DFT results

Crystal	Symmetry	Case	Functional	Result
WCr3 intermetallic	Fm-3m	(110)-oriented surface, 4.1 Å film	PBEsol	mean nearest-neighbour distance 2.303 Å; film thickness (nucleus to nucleus) 2.126 Å; minimum interatomic distance 2.265 Å
G-phase Ti6Co7Al16	-	Fe incorporated on the Co sublattice (site 1 of 2), 1 in 7	rMS-RPBEl	density of electronic states g(E) within roughly 0.4 eV on either side of the Fermi level 0.685 states/eV per atom; spin polarization near E_F -20.70 %; total spin moment per cell 3.696 Bohr magnetons; maximum local spin moment 0.994 Bohr magnetons
Sc2InN3 (scandium indium nitride)	C2/c	-	r2SCAN	lattice parameter a 5.568 Å; lattice parameter b 9.658 Å; lattice constant c 5.592 Å; mass per unit volume 5.785 g/cc; mean nearest-neighbour distance 2.235 Å; lattice parameter β (conventional cell) 109.6 deg
Mn2CoZn intermetallic	-	film, in (110) orientation,, about 8 Å thick, with Hg for the outermost Zn	HSE06	net magnetization 2.39 μB/atom
Cu3Se2Cl2	I213	-	WC	density of electronic states g(E) within roughly 0.4 eV on either side of the Fermi level 0.874 states/eV per atom
ZrNbMn2 intermetallic	P4/mmm	(110)-oriented surface, 6.5 Å film	r2SCAN	net magnetization 0.85 μB/atom
TiTaIr2Co4	Pmm2	neutral Co vacancy (site 1 of 4), 32-atom cell, from the pure elements	PBEsol	E_f 2.48 eV
Au3Ag2 intermetallic	I4/mmm	(110)-oriented surface, 4.0 Å film	EAM (force field)	surface energy σ 1.04 J m-2